Computed values

We ran HSE06 on Fe on Ga's site next to Mg on Ga's site in wurtzite GaN (P63mc) (charge -1, spin 5/2, about Cs symmetry, nucleus: N with 2 Ga at 1.91 Å, 1 Fe at 1.92 Å and 1 Mg at 2.04 Å, 1.92 Å from the atom with the most spin) and found that its isotropic ¹⁴N hyperfine coupling a is 5.19 MHz, its axial ¹⁴N hyperfine coupling b (A∥ = a + 2b) is 0.83 MHz, its quadrupole coupling eQVzz/h of ¹⁴N is -1.43 MHz, its field-gradient asymmetry η is 0.69, its net spin on the atom (in its Voronoi cell) is 0.211 electrons and its net s spin on the atom (in its PAW sphere) is 0.010 electrons.
When a Sb-on-N substitution in wurtzite AlN (P6₃mc) (charge +2, spin 1, about Cs symmetry, nucleus: N with 4 Al at 1.87 to 1.91 Å, 2.99 Å from the atom with the most spin, mean of 2 alike) is calculated with r2SCAN on HSE06 geometries (remark: in a test radical the isotropic part was over 25% off the all-electron value), the isotropic ¹⁴N hyperfine coupling a is 10.8 MHz and the axial ¹⁴N hyperfine coupling b (A∥ = a + 2b) is 3.21 MHz.
We ran DD-PBE0 on HSE06 geometries on an Os-on-Si substitution in β-Si₃N₄ (charge -1, spin 1/2, about Cs symmetry, nucleus: N with 2 Si at 1.67 Å and 1 Os at 1.89 Å, 1.89 Å from the atom with the most spin) and found that its isotropic ¹⁴N hyperfine coupling a is 7.47 MHz, its axial ¹⁴N hyperfine coupling b (A∥ = a + 2b) is 3.00 MHz, its quadrupole coupling eQVzz/h of ¹⁴N is 0.54 MHz and its net spin on the atom (in its Voronoi cell) is 0.050 electrons.
When N on O's site next to Y on Zr's site in HfZrO4 (Pc) (polar orthorhombic phase, Hf and Zr in alternate (001) planes, charge +1, spin 1/2, on the O site with 2 Hf and 1 Zr at a mean 2.11 Å, about C1 symmetry, nucleus: N with 1 O at 1.36 Å, 2 Hf at 2.16 to 2.23 Å and 1 Y at 2.62 Å, part of the defect and with the most spin) is calculated with DD-PBE0 on HSE06 geometries, the isotropic ¹⁴N hyperfine coupling a is 19.5 MHz, the axial ¹⁴N hyperfine coupling b (A∥ = a + 2b) is 34.4 MHz, the quadrupole coupling eQVzz/h of ¹⁴N is -6.83 MHz and the net spin on the atom (in its Voronoi cell) is 0.663 electrons.
We ran HSE06 on N on Ge's site next to a vacancy of Ge in diamond-cubic Ge (Fd-3m) (at the measured lattice, charge -2, spin 1/2, about Cs symmetry, nucleus: N with 3 Ge at 1.94 to 1.95 Å, part of the defect, 4.18 Å from the atom with the most spin) (remark: probably depends on the cell's size; sensitive to the k-mesh) and found that its isotropic ¹⁴N hyperfine coupling a is 0.13 MHz, its axial ¹⁴N hyperfine coupling b (A∥ = a + 2b) is 0.17 MHz, its quadrupole coupling eQVzz/h of ¹⁴N is -4.74 MHz, its field-gradient asymmetry η is 0.05, its net spin on the atom (in its Voronoi cell) is 0.004 electrons and its net p spin on the atom (in its PAW sphere) is 0.002 electrons.
We ran DD-PBE0 on HSE06 geometries on a C-on-N substitution adjacent to a P-on-Si substitution in sinoite (Si₂N₂O) (charge +1, spin 1/2, about C1 symmetry, nucleus: N with 3 Si at 1.71 to 1.74 Å, 2.84 Å from the atom with the most spin) and found that its isotropic ¹⁴N hyperfine coupling a is 5.65 MHz, its axial ¹⁴N hyperfine coupling b (A∥ = a + 2b) is 1.59 MHz, its quadrupole coupling eQVzz/h of ¹⁴N is -2.19 MHz and its net spin on the atom (in its Voronoi cell) is 0.028 electrons.
We ran DD-PBE0 on HSE06 geometries on a Cr-on-B substitution in BN (F4̄3m) (charge +1, spin 1, about Td symmetry, nucleus: N with 3 B at 1.56 Å and 1 Cr at 1.77 Å, 1.77 Å from the atom with the most spin, mean of 4 alike) and found that its isotropic ¹⁴N hyperfine coupling a is -4.21 MHz, its axial ¹⁴N hyperfine coupling b (A∥ = a + 2b) is -1.08 MHz, its quadrupole coupling eQVzz/h of ¹⁴N is -0.53 MHz and its net spin on the atom (in its Voronoi cell) is -0.016 electrons.
When a F-on-O substitution adjacent to a N-on-O substitution in bixbyite Y₂O₃ (charge -1, spin 1/2, about C1 symmetry, nucleus: N with 4 Y at 2.22 to 2.29 Å, part of the defect, 4.83 Å from the atom with the most spin) is calculated with HSE06 (remark: this charge is never the stable one), the isotropic ¹⁴N hyperfine coupling a is 0.20 MHz, the axial ¹⁴N hyperfine coupling b (A∥ = a + 2b) is 0.04 MHz, the quadrupole coupling eQVzz/h of ¹⁴N is -0.57 MHz, the field-gradient asymmetry η is 0.82 and the net spin on the atom (in its Voronoi cell) is 0.000 electrons.